* CuNI in C2/m: r²SCAN volume per atom 28.8 Å3/atom
* Mn₂Be₃Ga in No. 166: r²SCAN shear modulus G 122.3 GPa, modulus of elasticity 264 GPa
* ReNClF₅ in No. 11: r²SCAN+rVV10 lattice energy (E_latt) 90.6 kJ/mol
* K₂FeO₃ in No. 63: r²SCAN+U theoretical E_g 0.59 eV
* CaN₂ (calcium pernitride) in No. 139: r²SCAN calculated density 2.98 g/cc
* KCr₅Te₄Se₄ in No. 12: r²SCAN magnetic moment per atom 0.00 μB per atom
* rhombohedral perovskite BiAlO₃, gap: HSE06, wavelength: 589, thickness: 500: an independent-particle absorption spectrum (r²SCAN+D4, shifted to HSE06's gap) theoretical absorption onset offset E_onset − E_g 0.01 eV, variation of the optical absorption onset with polarisation 0.00 eV, absorption coefficient at 589 nm 0.00 per μm, maximum theoretical power conversion efficiency (PCE) of a solar absorber layer 500 nm thick 0.0 %, 589 nm refractive index 2.37, Δn at 589 nm 0.059
* GdPdSn in No. 62: r²SCAN enthalpy of formation -0.94 eV per atom
* rock-salt LaSb in Fm-3m: r²SCAN shear modulus G 33 GPa, modulus of elasticity 83 GPa
* Li₂BaO(O₂) in No. 123: r²SCAN enthalpy of formation -1.90 eV per atom
* Na₄Ni₃MnO₈ in No. 166: r²SCAN volume per atom 9.9 Å3/atom
* LiBe₅H₁₁ in No. 20: a learned potential, harmonic, on a structure that the potential relaxed and DFT didn't lowest Γ-point optical phonon frequency from a machine-learned potential (negative if imaginary) -53 cm^-1, highest Γ-point phonon frequency without LO-TO splitting (machine-learning potential) 2146 cm^-1, MLIP-predicted frequency of the softest cell-doubling mode (negative for an unstable mode) -68 cm^-1, largest imaginary phonon frequency from a machine-learning potential (given as negative, 0 if none) -68 cm^-1, maximum phonon frequency (machine-learning potential) 2221 cm^-1
* K₂ZrSiO₅ in No. 194: r²SCAN magnetic moment per atom 0.00 μB per atom
* BiSb₃Cl₂ in No. 62: HSEsol theoretical minimum direct band gap 0.91 eV, theoretical band gap including spin-orbit coupling 0.79 eV, calculated density 5.52 g/cc, ΔE vs. competing phases 56 meV per atom
* YbIr₃B₂ in No. 191: GGA-PBE largest local moment 0.16 Bohr magnetons, magnetic polarization J 0.02 T, absolute value of the spin polarization at E_F 57 %, lowest energy among non-FM spin configurations, referenced to FM 1 meV per magnetic atom
* Ba₂Hf₂Se₅S in No. 11: r²SCAN+rVV10 (remark: the crystal is unstable) energy cost of selenium loss to the elemental solid 1.52 eV per Se atom